{"formula": "polar orthorhombic (Pca21) Hf0.5Zr0.5O2 with Ca on 3.12% of the cation sites and compensating vacancies on 1.56% of the O sites", "case": "fully relaxed, one Zr16Hf15CaO63 SQS, uniform switching through the tetragonal P4_2/nmc structure", "xc": "HSE06 on r2SCAN+rVV10 geometries", "calculated electronic band gap (at the transition state) [eV]": 5.49}
{"formula": "amorphous Al2O3 on amorphous InGaZn4O7", "case": "Zn atom (bonded to 3 O at 1.95 to 2.07 Å; 2.0 Å from the defect's centre; 1.1 Å into the amorphous InGaZn4O7 from the interface) at N on O's site with added H (charge 0; 1.7 Å into the amorphous InGaZn4O7 from the interface) in a stack", "xc": "HSE06 ΔSCF", "remark": "atoms' shifts narrowly missed their lab check; one small model of the interface; a lower structure may be missing", "Zn 2p chemical shift relative to the same atom in the absence of the defect [eV]": 0.26}
{"formula": "initially bare Cu(100), after adsorbing 7.9 O per nm²", "case": "1.01 nm² cell", "xc": "r2SCAN+rVV10", "⟨q_Bader⟩, added O, CN_Cu = 4 [e]": -1.05, "average O-Cu distance for added O with 4 bonded Cu neighbors [Å]": 1.916}
{"formula": "bare a-InGaZnO4", "case": "Zn atom (in C2H5Zn; bonded to C, and to 2 O of the surface) of reacted ZnEt2 (split into C2H5Zn (on O) and C2H5 (on In)), adsorption density 0.86 nm⁻²", "xc": "HSE06 ΔSCF on r2SCAN+rVV10 geometries", "remark": "its lab check passed, but had no case like this; one small patch, and a learned potential made the glass; its calibration, in a metal, may not carry over; other products may be lower", "Zn 2p3/2 binding energy (referenced to the vacuum level of the adsorbate-free surface, calibrated to one measured line) [eV]": 1027.26}
{"formula": "isolated N⁰–Ta⁰ atom pair", "case": "lowest state found, E(AB) − E(A) − E(B)", "xc": "scalar-relativistic MP2", "remark": "not checked against measurements; less sure, as one determinant describes the pair poorly", "V(r = 0.7 Å) [eV]": 233.6}
{"formula": "bilayer 1T-SnSe2 with antiparallel AbC–CbA stacking order", "case": "out-of-plane pressure of 4 GPa, stacking labeled bottom to top, anions in uppercase", "xc": "rev-vdW-DF2", "remark": "not checked against measurements; sensitive to the choice of valence shells", "energy (enthalpy) with respect to AbC AcB stacking [meV per unit cell]": 387.65, "vdW gap d_vdW (atomic plane to atomic plane) [Å]": 3.343}
{"formula": "aqueous conversion of [Mg(NH2OH)(OH)(H2O)4]⁺ (octahedral, singlet, ligand bound by 1 amine N, protonated at O on N) to [Mg(NH2OH)(OH)(H2O)3]⁺ (trigonal bipyramidal, singlet, ligand bound by 1 amine N, protonated at O on N)", "case": "balanced by liquid water; ligand, in any protonation state: hydroxylamine", "xc": "LC-ωPBE-D3(BJ)/SMD//B3LYP-D4 with no outer waters", "remark": "not checked against measurements", "ΔG°(25 °C) [kJ/mol]": 16.9}
{"formula": "NH2-functionalized α-cristobalite SiO2(101) (4.9 groups nm⁻²)", "case": "HfCl4 adsorbed, surface cell area 1.63 nm²", "xc": "HSE06-D3(BJ)//r2SCAN+rVV10", "remark": "not checked against measurements; the slab has a lower form; the surface is metastable, as it has a lower form", "E_ads of the molecule (negative = bound) [eV]": -1.81}
{"formula": "MgO", "sg": "Fm-3m, No. 225", "case": "P-for-O substitution, charge +1, spin 1, about D3d symmetry, nucleus: P with 6 Mg at 2.35 Å, part of the defect and with the most spin", "xc": "r2SCAN on HSE06 geometries", "remark": "the isotropic part lacks core polarization", "isotropic component of the phosphorus-31 hyperfine tensor [MHz]": 67.8, "b(³¹P) (A∥ = a + 2b) [MHz]": -127}
{"formula": "an isolated pair of neutral S and Sn atoms", "case": "lowest electronic state found, relative to the separate atoms", "xc": "scalar-relativistic ωB97M-V", "remark": "not checked against measurements", "V(r = 1.2 Å) [eV]": 54.18, "V(r = 1.3 Å) [eV]": 35.04, "V(r = 1.4 Å) [eV]": 21.61, "V(r = 1.5 Å) [eV]": 12.19, "V(r = 1.6 Å) [eV]": 5.682, "V(r = 1.8 Å) [eV]": -1.576}
{"formula": "gaseous GaMe2(NEt2)", "case": "name: (diethylamido)dimethylgallium", "xc": "ωB97X-D3(BJ)", "Hirshfeld charge of the gallium atom [e]": 0.50, "Hirshfeld charge on each CH3 ligand [e]": -0.16, "NEt2 ligand charge (Hirshfeld) [e]": -0.18}
{"formula": "amorphous Ga-Zn oxide (Ga:Zn = 5:1)", "case": "O atom (neighbours Ga at 1.81 Å (which has 4 O), Ga at 1.93 Å (5 O), Ga at 1.95 Å (5 O)), defect-free, quenched sample 2", "xc": "r²SCAN", "remark": "not checked against measurements; a learned potential made the glass", "initial-state contribution to the O 1s binding energy shift from the average over O atoms in the defect-free film [eV]": -0.12}
{"formula": "(Al, P) co-doped TiO2 in the α-PbO2 structure (1 Al and 1 P on Ti sites per 8 f.u.)", "case": "lowest in energy of the arrangements tried, cell shape and volume relaxed, space group C2", "xc": "r2SCAN+rVV10", "remark": "not checked against measurements; the α-PbO2-type cell's phonons weren't tested", "average distance from Ti to its bonded neighbors [Å]": 1.938, "effective CN of Ti atoms": 5.5, "average distance from P to its bonded neighbors [Å]": 1.719, "effective CN of P atoms": 5.9, "average distance from Al to its bonded neighbors [Å]": 1.880, "effective CN of Al atoms": 5.9}
{"formula": "amorphous SiO2 on β-Ga2O3(010)", "case": "O atom (bonded to 2 Ga at 1.77 to 1.79 Å with an angle of 118°; 0.8 Å into the β-Ga2O3 from the interface) in a stack", "xc": "HSE06 ΔSCF", "remark": "atoms' shifts narrowly missed their lab check; one small model of the interface", "O 1s core-level shift (CLS) referenced to the mean binding energy within the β-phase Ga2O3 [eV]": -1.24}
{"formula": "reaction Ir(CH2CHCHCH2)Cp(g) + 30/13 H2O(g) → Ir(s) + 10/13 CpH(g) + CH2CHCHCH2(g) + 15/13 CO2(g) + 5/2 H2(g)", "xc": "CCSD(T) with measured sublimation enthalpies", "enthalpy change of the reaction at 298 K [eV]": 0.77}
{"formula": "iPrOH adsorbed on bare monoclinic WO3(001)", "case": "molecular adsorbate, areal density 0.92 nm⁻²", "xc": "r2SCAN+rVV10", "remark": "distant slab atoms move, so it may depend on the cell's size", "shortest O-W bond length between adsorbate and surface [Å]": 2.24, "shortest H···O hydrogen-bond distance in O-H···O, adsorbate as donor [Å]": 1.91, "largest adsorption-induced change in C-O bond length [Å]": 0.038, "largest adsorption-induced change in O-H bond length [Å]": 0.014}
{"formula": "sapphire (Al2O3)", "case": "Sb-for-Al substitution, total magnetic moment 1 μB for q = +1 and 0 μB for q = 0", "xc": "r²SCAN", "remark": "one charge is never the lowest (negative U); this method missed its lab check", "ε(+1/0) − Ev [eV]": 3.32, "Ec − ε(+1/0) [eV]": 3.83}
{"formula": "Th at the coincidence interface of Ir(111) with N-terminated TiN(111)", "case": "one solute atom per 1.02 nm², matched at 16:13 surface cells, rotated by 13.9°, TiN strained by 0.8% and 0.8%", "xc": "r²SCAN", "remark": "not checked against measurements; an idealized interface, with no sites tried inside the TiN", "E_seg,min (from a bulk Ir substitutional site, negative if bound) [eV]": -5.36}
{"formula": "clean TiN(100)", "case": "reaction [C2H6N]* + Ru(PhEt)(Et-chd) → [C2H6N]Ru(PhEt)* + Et-chd (Ru(PhEt)(Et-chd) = (1-ethyl-1,4-cyclohexadiene)(ethylbenzene)ruthenium) at a full inhibitor layer of bis(dimethylamino)dimethylsilane (bound by SiMe2(NMe2)2 → SiC4H12N* + C2H6N*; 1.1 per nm²), less one molecule per cell,, surface cell area 1.78 nm²", "xc": "optB88-vdW//r2SCAN+rVV10", "remark": "not checked against measurements", "energy of the separated products relative to the separated reactants [eV]": -0.25}
{"formula": "tetragonal (P42/nmc) Hf0.75Zr0.25O2:Sc with Sc at a cation-site fraction of 6.25% and compensating V_O at an O-site fraction of 1.56%", "case": "unstressed, disorder represented by a single Hf23Zr7Sc2O63 quasirandom cell", "xc": "r2SCAN+rVV10", "mean Sc charge state from Bader partitioning, positive for electron loss [e]": 2.12, "mean Hf charge state from Bader partitioning, positive for electron loss [e]": 2.74, "mean Zr charge state from Bader partitioning, positive for electron loss [e]": 2.70, "mean O charge state from Bader partitioning, positive for electron loss [e]": -1.37}
{"formula": "N on O's site in a stack of amorphous SiO2 between Ru(0001) electrodes with 1.1 more O per nm²", "case": "9.7 Å from the electrode's outer plane at interface 1, in the amorphous SiO2, at a site bonded to 2 Si, 10.5×10¹³ per cm²", "xc": "HSE06", "remark": "one site in one model; includes a wider rearrangement of the stack; a lone defect's would differ; includes a false magnetism of the electrode; far spins add noise; not checked against measurements", "E_f(EF,electrode) relative to molecular N2 and molecular O2 [eV]": 4.97}
{"formula": "substrate-free Hf0.5Zr0.5O2 film 8 cation layers thick, cut parallel to the (-101) plane of the monoclinic P21/c crystal", "case": "alternating planes of hafnium and zirconium, subjected to a biaxial strain of -1.5%, pristine surfaces", "xc": "HSE06 on r2SCAN+rVV10 geometries", "remark": "not checked against measurements; the k-mesh can miss a band edge", "mean electron affinity χ of the two faces, referenced to the bulk conduction band minimum [eV]": 2.27}
{"formula": "CaNiGeH", "sg": "P4/nmm, No. 129", "case": "after r2SCAN structural relaxation", "xc": "r2SCAN + Boltzmann transport with a constant mean free path", "remark": "not checked against measurements", "relative resistivity change in a transverse magnetic field (orbital effect, averaged over three axes, B times mean free path of 100 T nm) [%]": 0.98, "relative resistivity change in a transverse magnetic field (orbital effect, averaged over three axes, B times mean free path of 1000 T nm) [%]": 47, "longitudinal orbital MR (three-axis average, field × mean free path = 100 T nm) [%]": 0.092, "longitudinal orbital MR (three-axis average, field × mean free path = 1000 T nm) [%]": 2.0}
{"formula": "bare Ru(0001)", "case": "bis(cyclopentadienyl)ruthenium adsorbed on a full inhibitor layer of trimethoxy(propyl)silane (bound by Si(nPr)(OMe)3 → SiC6H15O3* + ½ H2; 1.9 per nm²), 1.57 nm² cell", "xc": "r2SCAN+rVV10", "remark": "not checked against measurements", "E_ads of the molecule (negative = bound) [eV]": -0.73}